Relaxed structures from a DFT study of perovskite LaLuO3; (110) film at 0% biaxial strain

They can include metastable forms, forms that only their symmetry keeps from distorting, and reference structures, such as a clean host or a free molecule. Many lattices were held, and may come from another functional. Learned potentials proposed many of the starting structures, and made any amorphous part.

A crystal, started in the perovskite structure (LaLuO3), loosely relaxed in PBEsol while clamped as a (110) film:
{"group": "Pnma", "cell": {"a": 5.852, "b": 8.276, "c": 5.802}, "sites": [["La", "4c", 0.0463, 0.75, 0.986], ["Lu", "4b", 0, 0, 0.5], ["O", "4c", 0.0475, 0.25, 0.619], ["O", "8d", 0.1983, 0.0641, 0.1986]]}

A crystal, started in the perovskite structure (LaLuO3), loosely relaxed in PBEsol while clamped as a (110) film:
{"group": "Pnma", "cell": {"a": 5.899, "b": 8.276, "c": 5.852}, "sites": [["La", "4c", 0.0456, 0.25, 0.4866], ["Lu", "4a", 0, 0, 0], ["O", "4c", 0.0492, 0.75, 0.12], ["O", "8d", 0.1982, 0.5639, 0.6989]]}

A crystal, started in the perovskite structure (LaLuO3), relaxed in PBEsol while clamped as a (110) film:
{"group": "P-1", "cell": {"a": 5.806, "b": 5.893, "c": 8.28, "alpha": 89.41, "beta": 89.39, "gamma": 89.97}, "sites": [["La", "2i", 0.0142, 0.547, 0.7505], ["La", "2i", 0.4857, 0.047, 0.7486], ["Lu", "1a", 0, 0, 0], ["Lu", "1b", 0, 0, 0.5], ["Lu", "1e", 0.5, 0.5, 0], ["Lu", "1h", 0.5, 0.5, 0.5], ["O", "2i", 0.1195, 0.0486, 0.2493], ["O", "2i", 0.1974, 0.3012, 0.5642], ["O", "2i", 0.199, 0.3022, 0.9362], ["O", "2i", 0.3011, 0.801, 0.9351], ["O", "2i", 0.3025, 0.8024, 0.5631], ["O", "2i", 0.3805, 0.5487, 0.2505]]}

A crystal, started in the perovskite structure (LaLuO3), relaxed in r2SCAN+rVV10 while clamped as a (110) film:
{"group": "P-1", "cell": {"a": 5.827, "b": 5.91, "c": 8.3, "alpha": 89.44, "beta": 89.41, "gamma": 89.99}, "sites": [["La", "2i", 0.0126, 0.5458, 0.7504], ["La", "2i", 0.4873, 0.0458, 0.7489], ["Lu", "1a", 0, 0, 0], ["Lu", "1b", 0, 0, 0.5], ["Lu", "1e", 0.5, 0.5, 0], ["Lu", "1h", 0.5, 0.5, 0.5], ["O", "2i", 0.1163, 0.0461, 0.2493], ["O", "2i", 0.1967, 0.3019, 0.5619], ["O", "2i", 0.1979, 0.303, 0.9385], ["O", "2i", 0.3022, 0.802, 0.9377], ["O", "2i", 0.3031, 0.8029, 0.5612], ["O", "2i", 0.3837, 0.546, 0.2505]]}

A crystal, started in the perovskite structure (LaLuO3), relaxed in LDA while clamped as a (110) film:
{"group": "P-1", "cell": {"a": 5.764, "b": 5.848, "c": 8.202, "alpha": 90.57, "beta": 90.61, "gamma": 90.03}, "sites": [["La", "2i", 0.0142, 0.4521, 0.7487], ["La", "2i", 0.4857, 0.9521, 0.7505], ["Lu", "1a", 0, 0, 0], ["Lu", "1b", 0, 0, 0.5], ["Lu", "1e", 0.5, 0.5, 0], ["Lu", "1h", 0.5, 0.5, 0.5], ["O", "2i", 0.1189, 0.9524, 0.2505], ["O", "2i", 0.1979, 0.698, 0.5628], ["O", "2i", 0.1996, 0.6997, 0.9354], ["O", "2i", 0.3003, 0.1984, 0.9363], ["O", "2i", 0.3022, 0.1991, 0.5639], ["O", "2i", 0.381, 0.4523, 0.2492]]}
